Simulation summary

DFT (r2SCAN) predicts that 1T-PdTe2 has a ratio of the second-greatest to the greatest of the three principal plasma energies of 1, a share of sunlight that a flat surface absorbs of 24 %, a plasmonic quality −ε1/ε2 at 1064 nm of 0.33, a reflectance at 1064 nm of 71 % and a contrast of the reflectance between polarisations at 1064 nm of 8 points.
DFT (r2SCAN) predicts that ordered Hf0.25Zr0.75N in R-3m has a bulk modulus of 267 GPa.